DFT results

According to RPBE, orthorhombic potassium cobalt selenide K2CoSe2 (space group Ibam, orthorhombic) (spins antiparallel between neighbouring (001) planes) has a theoretical bandgap of 0.6 eV.